Calculated properties

Calculations on Ca<sub>2</sub>RhZnO<sub>6</sub> [#12] with DFT-PBEsol yield an optical reflectivity at a wavelength of 589 nm of 14.64 %, an optical constant n at 589 nm of 1.633, an extinction coefficient at 589 nm of 0.848, an optical constant n at 193 nm of 1.643 and an extinction coefficient at 193 nm of 0.777. With DFT-PBEsol, we obtain for RuIrCo [#25] an optical reflectivity at a wavelength of 589 nm of 76.12 %, an optical constant n at 589 nm of 3.052 and an optical constant n at 193 nm of 0.852. Calculations on PdIn2F5 [P4/mmm] with DFT-r2SCAN (remark: doubtful: the k-mesh, or the interpolation on it, may be too coarse) yield an optical reflectivity at a wavelength of 589 nm of 3.295 %, an optical constant n at 589 nm of 1.433 and an extinction coefficient at 589 nm of 0.087. Calculations on NaCu<sub>2</sub>AsSe<sub>4</sub> [#111] (in the AgCu<sub>2</sub>AsSe<sub>4</sub> lattice) with DFT-PBEsol yield an optical reflectivity at a wavelength of 589 nm of 44.86 %, an optical constant n at 589 nm of 2.441, an extinction coefficient at 589 nm of 2.422, an optical constant n at 193 nm of 1.633 and an extinction coefficient at 193 nm of 1.940. With DFT (LDA), we obtain for Sn<sub>2</sub>BiAsSe<sub>2</sub>S<sub>3</sub> [#8] an optical reflectivity at a wavelength of 589 nm of 57.47 %, an optical constant n at 589 nm of 3.700, an optical constant n at 193 nm of 1.113 and an extinction coefficient at 193 nm of 1.740. Calculations on Zn<sub>3</sub>Ge [#59] (in the Cu<sub>3</sub>Ge lattice) with DFT-PBEsol yield an optical reflectivity at a wavelength of 589 nm of 87.07 %, an optical constant n at 589 nm of 2.016, an extinction coefficient at 589 nm of 7.298, an optical constant n at 193 nm of 0.284 and an extinction coefficient at 193 nm of 2.258. With DFT-PBEsol, we obtain for LiMnSbO [#51] (in the LiMnAsO lattice) an optical reflectivity at a wavelength of 589 nm of 44.04 %, an optical constant n at 589 nm of 3.643, an extinction coefficient at 589 nm of 2.118, an optical constant n at 193 nm of 1.571 and an extinction coefficient at 193 nm of 1.454. With DFT-r2SCAN, we obtain for MnCo<sub>5</sub>Al<sub>4</sub> [#123] (under 5 GPa pressure) an optical reflectivity at a wavelength of 589 nm of 45.59 %, an optical constant n at 589 nm of 3.039, an extinction coefficient at 589 nm of 2.455, an optical constant n at 193 nm of 1.966 and an extinction coefficient at 193 nm of 1.927. Calculations on tetragonal WO3 [P4/ncc] (+1.5% uniaxial strain along [001], other dimensions held) with DFT-r2SCAN (remark: doubtful) yield an optical reflectivity at a wavelength of 589 nm of 24.84 % and an extinction coefficient at 589 nm of 0.152. With DFT-r2SCAN, we obtain for SrTiO<sub>3</sub> [#74] (remark: doubtful: two programs disagree under PBEsol) an optical reflectivity at a wavelength of 589 nm of 19.02 % and an extinction coefficient at 193 nm of 0.795. With DFT-PBEsol, we obtain for NbCo<sub>3</sub>Al<sub>2</sub> [#123] an optical reflectivity at a wavelength of 589 nm of 57.04 %, an optical constant n at 589 nm of 3.263, an optical constant n at 193 nm of 1.616 and an extinction coefficient at 193 nm of 2.298. Calculations on ScHfGa<sub>4</sub> [#216] (in the ScHfAl<sub>4</sub> lattice) with DFT-PBEsol yield an optical reflectivity at a wavelength of 589 nm of 62.86 %, an optical constant n at 589 nm of 4.616, an extinction coefficient at 589 nm of 4.263, an optical constant n at 193 nm of 0.978 and an extinction coefficient at 193 nm of 2.787.